Calculated properties

tetragonal barium cyanamide; r2SCAN+rVV10; dn_avg/dP 7.05 10⁻³ per GPa; maximum stress-optic coefficient 3.4 per TPa; largest longitudinal-mode acousto-optic figure of merit 3.02 10⁻¹⁵ s³/kg; max. Brillouin FOM (n⁷p²/ρv) 140.5 10⁻⁹ m² s/kg
tetragonal F2 K1 (space group I4/mmm); r2SCAN+rVV10; dn_avg/dP 28.71 10⁻³ per GPa; largest longitudinal-mode acousto-optic figure of merit 49.96 10⁻¹⁵ s³/kg; max. Brillouin FOM (n⁷p²/ρv) 1280 10⁻⁹ m² s/kg
trigonal Bi1 F1 Rb2 S2 (space group P-3m1); r2SCAN+rVV10; dn_avg/dP 8.62 10⁻³ per GPa; maximum stress-optic coefficient 41.8 per TPa; largest longitudinal-mode acousto-optic figure of merit 10.65 10⁻¹⁵ s³/kg; max. Brillouin FOM (n⁷p²/ρv) 362 10⁻⁹ m² s/kg
rhombohedral As1 Ca2 Cl1 (space group R-3m); r2SCAN+rVV10; dn_avg/dP 23.82 10⁻³ per GPa; maximum stress-optic coefficient 12.7 per TPa; largest longitudinal-mode acousto-optic figure of merit 29.87 10⁻¹⁵ s³/kg; max. Brillouin FOM (n⁷p²/ρv) 894 10⁻⁹ m² s/kg
Na4WMo3O14 (space group P21); r2SCAN+rVV10; dn_avg/dP 15.31 10⁻³ per GPa; maximum stress-optic coefficient 39.3 per TPa; largest longitudinal-mode acousto-optic figure of merit 76.42 10⁻¹⁵ s³/kg; max. Brillouin FOM (n⁷p²/ρv) 1067.3 10⁻⁹ m² s/kg
orthorhombic Cs1 Cu1 O1 (space group Cmcm); r²SCAN; dn_avg/dP 43.23 10⁻³ per GPa; maximum stress-optic coefficient 87.44 per TPa; largest longitudinal-mode acousto-optic figure of merit 404.54 10⁻¹⁵ s³/kg; max. Brillouin FOM (n⁷p²/ρv) 1280.3 10⁻⁹ m² s/kg
Zn4TeI6 (space group F-43m); r²SCAN; dn_avg/dP 33.57 10⁻³ per GPa; maximum stress-optic coefficient 32.87 per TPa; largest longitudinal-mode acousto-optic figure of merit 34.23 10⁻¹⁵ s³/kg; max. Brillouin FOM (n⁷p²/ρv) 433.9 10⁻⁹ m² s/kg
Na5LiB2P4 (space group P-1); r2SCAN+rVV10; dn_avg/dP 21.10 10⁻³ per GPa; maximum stress-optic coefficient 65.66 per TPa; largest longitudinal-mode acousto-optic figure of merit 33.62 10⁻¹⁵ s³/kg; max. Brillouin FOM (n⁷p²/ρv) 2005 10⁻⁹ m² s/kg
tetragonal H4 K2 Mg1 (space group I4/mmm); r2SCAN+rVV10; dn_avg/dP 6.48 10⁻³ per GPa; maximum stress-optic coefficient 8.63 per TPa; largest longitudinal-mode acousto-optic figure of merit 1.33 10⁻¹⁵ s³/kg; max. Brillouin FOM (n⁷p²/ρv) 74.0 10⁻⁹ m² s/kg
orthorhombic perovskite calcium zirconium sulfide; r2SCAN+rVV10; dn_avg/dP 10.96 10⁻³ per GPa; maximum stress-optic coefficient 13 per TPa; largest longitudinal-mode acousto-optic figure of merit 11.51 10⁻¹⁵ s³/kg; max. Brillouin FOM (n⁷p²/ρv) 1036.4 10⁻⁹ m² s/kg
monoclinic Cl4 Cs1 I1 (space group C2/c); r2SCAN+rVV10; dn_avg/dP 77.00 10⁻³ per GPa; maximum stress-optic coefficient 51 per TPa; largest longitudinal-mode acousto-optic figure of merit 200.52 10⁻¹⁵ s³/kg; max. Brillouin FOM (n⁷p²/ρv) 1535.2 10⁻⁹ m² s/kg
cubic Hg1 Ir2 S4 (space group Fd-3m); r²SCAN; dn_avg/dP -11.49 10⁻³ per GPa; maximum stress-optic coefficient 49.22 per TPa; largest longitudinal-mode acousto-optic figure of merit 75.28 10⁻¹⁵ s³/kg; max. Brillouin FOM (n⁷p²/ρv) 16.9 10⁻⁹ m² s/kg
KSbP2S6 (space group P21); r2SCAN+rVV10; dn_avg/dP 84.51 10⁻³ per GPa; maximum stress-optic coefficient 62.55 per TPa; largest longitudinal-mode acousto-optic figure of merit 275.18 10⁻¹⁵ s³/kg; max. Brillouin FOM (n⁷p²/ρv) 2912 10⁻⁹ m² s/kg
tetragonal H4 Li2 Pt1 (space group I4/mmm); r²SCAN; dn_avg/dP 22.90 10⁻³ per GPa; maximum stress-optic coefficient 36.81 per TPa; largest longitudinal-mode acousto-optic figure of merit 28.78 10⁻¹⁵ s³/kg; max. Brillouin FOM (n⁷p²/ρv) 510.7 10⁻⁹ m² s/kg
Li2PtH6 (space group Fm-3m); r2SCAN+rVV10; dn_avg/dP 20.80 10⁻³ per GPa; maximum stress-optic coefficient 5.62 per TPa; largest longitudinal-mode acousto-optic figure of merit 12.2 10⁻¹⁵ s³/kg; max. Brillouin FOM (n⁷p²/ρv) 230 10⁻⁹ m² s/kg
tetragonal Cs2 H4 Mg1 (space group I4/mmm); r2SCAN+rVV10; dn_avg/dP 27.50 10⁻³ per GPa; maximum stress-optic coefficient 8.08 per TPa; largest longitudinal-mode acousto-optic figure of merit 19.2 10⁻¹⁵ s³/kg; max. Brillouin FOM (n⁷p²/ρv) 224.8 10⁻⁹ m² s/kg